First-principles data

Within DFT-r2SCAN, BaPdO$_{3}$ (P6$_{3}$mc) is found to have a P$_{sp}$ of 29.4 μC/cm2, an upper bound on the polarization switching barrier of 9.0 meV atom⁻¹, an upper limit on the depth of the polar energy well of 9.0 meV atom⁻¹, an upper limit on the intrinsic ferroelectric switching field E$_{sw}$ of 5.0 MV/cm and a total-energy difference E(nonpolar reference) − E(polar) of 9.0 meV atom⁻¹.